Computed values

- Se4Sn5 [P2_1/c]: r2SCAN+rVV10 bulk modulus B 28 GPa
- YRuSn2 [Cmcm]: DFT (r2SCAN) bulk modulus B 108 GPa
- Ca5Se6Sn [C2/m]: r2SCAN+rVV10 bulk modulus B 54 GPa
- FeP2RuY [I-4m2]: DFT (r2SCAN) bulk modulus B 161 GPa
- lutetium scandate [Pnma]: DFT (r2SCAN) bulk modulus B 182 GPa
- Sc4In5Al2 [P2/m]: DFT (r2SCAN) bulk modulus B 74 GPa
- Se2Y3 [R-3m]: r2SCAN+rVV10 bulk modulus B 69 GPa
- AgAu4Y5 [P4/mmm]: DFT (r2SCAN) bulk modulus B 89 GPa